compound	space group	case	theory	remark	result
Ga3AlP2As2	#35	neutral P-on-Ga antisite (site 2 of 2), 32-atom simulation cell, with respect to the elemental phases	HSE06	doubtful: it includes the strain energy of another functional's geometry	E_f 3.09 eV
CaMg4Pd2	#136	Al on the Mg site, on 1 of 16 sublattice sites	SG4	-	average DOS within approximately ±0.4 eV of the Fermi level 0.425 states/eV per atom
Rh4Ni	#139	neutral Rh vacancy (next to 4 Ni and 8 Rh), 25-atom supercell, Rh-rich conditions	r2SCAN	-	E_f 1.73 eV
Ru3Co4Ge2Si2	#156	Pt on the Ru site (7-fold site), on 1 of 9 sublattice sites	r2SCAN	-	average DOS within approximately ±0.4 eV of the Fermi level 0.705 states/eV per atom; spin polarisation near the Fermi level -24.51 %; highest spin magnetic moment among all atomic sites 2.035 μ_B
Sc2Ir3Rh3B4	#10	-	r2SCAN	-	lattice constant a 5.359 angstrom; cell parameter along the b axis 3.046 angstrom; cell length c 9.342 angstrom
ZrCd (1 1 0) surface	#129	d_slab = 6.5 Å	HISS	doubtful: it includes the strain energy of another functional's geometry	E_surf 1.54 J/m²
TaSn2S4Se2	-	Te substituting for S (next to 3 Sn) in a sheet, 1 in 12	vdW-DF2	doubtful	workfunction 5.71 eV
TiCoSi	P31m	Rh substituting for Si (next to 6 Co and 3 Ti), 1 in 9	vdW-DF2	-	average DOS within approximately ±0.4 eV of the Fermi level 0.873 states/eV per atom
Mg2YAu2 (1 0 0) surface	#139	d_slab = 6.1 Å	WC	doubtful: it includes the strain energy of another functional's geometry	E_surf 1.21 J/m²
CaSb2O4	#12	-	LDA	-	average volume per atom 15.8 A^3/atom
Y2Cr2CSi2	#12	-	PBEsol+DMFT	-	max. long-lived d moment (PM state) 0.300 μ_B; largest instantaneous d-shell magnetic moment 1.987 μ_B; effective mass enhancement 1.267
Sb2OS2	Cmc21	(100) surface, 3.9 Å film	TASK	doubtful: the cells may differ in a second way, such as a distortion that only some of them made, so their differences needn't come from the stated change	valence band maximum below the vacuum level 5.67 eV